First-principles data

Q: What does r2SCAN+rVV10 and r2SCAN give for CAs2O5 (P1, #1) (remark: signs depend on the cell's orientation)?
A: The piezoelectric tensor component e11 is -0.63 C/m2, the piezoelectric tensor component e12 is -0.14 C/m2, the piezoelectric tensor component e13 is -0.34 C/m2, the piezoelectric tensor component e14 is 0.04 C/m2, the piezoelectric tensor component e15 is -0.17 C/m2 and the piezoelectric tensor component e16 is 0.02 C/m2.